DFT results

When Ru4Zn3NiP4 (P-43m, cubic) is calculated with GGA-PBEsol, the formation enthalpy is -0.21 eV per atom.
We ran HSE on YCuOS (R-3m, rhombohedral) and found that its formation enthalpy is -2.23 eV per atom.
We ran TPSS on Ti2LiAl3 (Cmmm, orthorhombic) (remark: doubtful: it includes the strain energy of another functional's geometry) and found that its formation enthalpy is -0.30 eV per atom.
When A15 Mo3Ge (Pm-3n, cubic) is calculated with vdW-DF2 (remark: doubtful: it includes the strain energy of another functional's geometry), the formation enthalpy is 0.15 eV per atom. Measurements on it find a formation enthalpy of -21 kJ/mol, or -0.0544 eV/atom.
We ran LAK on ordered ZnSi0.5Ge0.5Sb2 (I-4, tetragonal) (remark: doubtful: it includes the strain energy of another functional's geometry) and found that its formation enthalpy is -0.06 eV per atom.
When CsAgSe (P4/nmm, tetragonal) is calculated with r²SCAN, the formation enthalpy is -0.78 eV per atom.
When CdSb2 (Pna2_1, orthorhombic) is calculated with PET-OMat-S (machine-learned potential), the formation enthalpy is 0.01 eV per atom.
We ran GGA-PBEsol on In2Ge2O7 (P2_1/c, monoclinic) and found that its formation enthalpy is -1.67 eV per atom.
We ran WC on ordered Ba2.5Ca1.5Cd (P1, triclinic) (remark: doubtful: it includes the strain energy of another functional's geometry) and found that its formation enthalpy is -0.10 eV per atom.
When cubic double perovskite Ba2ScTaO6 is calculated with r²SCAN, the formation enthalpy is -3.50 eV per atom.
When W3Nb (Ama2, orthorhombic) is calculated with GGA-PBEsol, the formation enthalpy is 0.07 eV per atom.
We ran SevenNet-0 (machine-learned potential) on Au2AgIn (I-4m2, tetragonal) and found that its formation enthalpy is -0.14 eV per atom.